Calculated properties

1. barium pyrovanadate (Ba2V2O7) [P-1, no. 2], H_i center: the study of a defect in HSE06 (on r2SCAN's structures) deepest defect level from the nearest band edge (HSE06) 1.74 eV, HSE06 donor level of Hi below the conduction band minimum 1.74 eV